DFT results

Calculations on monoclinic Co4Ni4Pd3Pt2 [Cm] with DFT (PBEsol) yield a mean distance from Pt to its 12 nearest neighbours of 2.640 Å and a mean distance from Pd to its 12 nearest neighbours of 2.613 Å.
Calculations on orthorhombic AsIn2Sb [Pmc21] with WC (remark: doubtful: it includes the strain energy of another functional's geometry) yield an energy of formation of -0.1 eV per atom.
Calculations on the (101) tetragonal Nb5RhTa4 surface [P4/mmm] (9.6 Å thick film) with DFT (PBEsol) yield a density of states within about 0.2 eV of the Fermi level of 0.995 states/eV per atom.
With HSE06 hybrid DFT, we obtain for the (100) monoclinic Mo8NbW2 surface [C2/m] (5.6 Å thick film) (remark: doubtful: it includes the strain energy of another functional's geometry) a surface energy of 4.0 J/m².
Calculations on a neutral vacancy on the tungsten sublattice (site 2 of 2) in orthorhombic Ir2RhW [Amm2] (32-site supercell) with DFT (PBEsol) yield a density of states within about 0.4 eV of the Fermi level of 0.598 states/eV per atom.
With r2SCAN meta-GGA, we obtain for La3Rh4Ga2 [C2/m] a shortest distance between two atoms of 2.537 Å.
With MACE-MPA-0 (machine-learned potential), we obtain for the (110) tetragonal GaIr2Zn surface [P4/mmm] (8.5 Å thick film) a surface energy of 1.8 J/m².
With r2SCAN+SOC, we obtain for hexagonal CHf2Zn [P63/mmc] a density of states within about 0.2 eV of the Fermi level of 0.466 states/eV per atom.
With HSE06 hybrid DFT, we obtain for selenium-site phosphorus in tetragonal Al2CuSe4 [P-42m] (sublattice concentration 1/16) (remark: doubtful: a reported test of magnetic order or of stability may not show what is said of it) a substitution energy of 0.9 eV.
With r2SCAN meta-GGA, we obtain for monoclinic AlAs3Cd3Ga2Se3 [Cm] a hole mass (harmonic mean over directions) of 0.166 m_e, a shear modulus (Hill average) of 28.52 GPa, a Young's modulus (Hill average) of 74.09 GPa, an energy of mixing from CdAlAsSe and CdGaAsSe in the R3m structure of 0.941 meV/atom, a Poisson's ratio (Hill average) of 0.299 and a longitudinal speed of sound in a polycrystal of 4.354 km/s.
Calculations on the (010) surface of Ni2Si [Pmmn] (7.5 Å film) with HSEsol (remark: doubtful: it includes the strain energy of another functional's geometry) yield a surface energy of 2.3 J/m².
With DFT-LDA, we obtain for the (11-20) hexagonal AlC2PV4 surface [P-6m2] (5.9 Å thick film) (remark: doubtful: it includes the strain energy of another functional's geometry) a surface energy of 3.2 J/m².
Calculations on a thin film exposing the (110) face of NbO4Ti (~7 Å thick ({100} of the parent tetragonal lattice), outermost O replaced by S) with HSE06 hybrid DFT yield a work function of 5.6 eV.
With HISS, we obtain for the (001) triclinic As2Co2CuO8 surface [P-1] (6.2 Å thick film) an electron affinity of 5.0 eV.
Calculations on a freestanding sheet of trigonal S6Sn2Te [P-31m] (number of layers: 4) with HSE06+D3 yield a calculated smallest direct gap of 2.179 eV.
Calculations on palladium-site calcium in L12 FePd3 (sublattice concentration 1/24) with DFT (PBEsol) yield a substitution energy of 0.1 eV.
With DFT (PBEsol), we obtain for the (010) surface of SrCF [C2/m] (10.2 Å film) a surface energy of 0.7 J/m².
Calculations on orthorhombic NbNi2Ti [Imma] with TM (remark: doubtful: it includes the strain energy of another functional's geometry) yield an energy of formation of -0.2 eV per atom.
With r2SCAN meta-GGA, we obtain for WHfSiGe3 [C2] a volume of 16 Å³ per atom.
Calculations on a neutral carbon self-interstitial in hexagonal CCr2N3W2 [P-6m2] (32-site supercell) with LAK yield a density of states within about 0.4 eV of the Fermi level of 0.544 states/eV per atom.
With PBEsol+D3(BJ), we obtain for Ge substituting for Ga (site 6 of 7) in Ga7P6As [R3m] (1 in 21) (remark: doubtful: it includes the strain energy of another functional's geometry) a substitution energy of 1.5 eV.
Calculations on zinc-site zirconium in hexagonal zinc selenide (sublattice concentration 1/24) with PET-OMat-S (machine-learned potential) yield a substitution energy of 0.8 eV.
With r2SCAN meta-GGA, we obtain for monoclinic Au5Pd [P2/m] a density of states within about 0.4 eV of the Fermi level of 0.280 states/eV per atom.
With SevenNet-0 (machine-learned potential), we obtain for tetragonal Ba4HfO8Pb2 [I4/mmm] a shear modulus (Hill average) of 33.25 GPa, a Young's modulus (Hill average) of 86.79 GPa, a highest zone-centre vibration of the computed cell of 540.0 cm⁻¹, a Poisson's ratio (Hill average) of 0.305, a longitudinal speed of sound in a polycrystal of 4.146 km/s and a transverse speed of sound in a polycrystal of 2.196 km/s.